Co₄Ni₄As₃P [I4mm]
functional: r2SCAN+rVV10
ΔE_mix vs. P4/nmm CoNiP and P4/nmm CoNiAs: 6.677 meV per atom

Co₄Ni₄AsP₃ [I4mm]
functional: HSE
ΔE_mix vs. P4/nmm CoNiP and P4/nmm CoNiAs: 8.205 meV per atom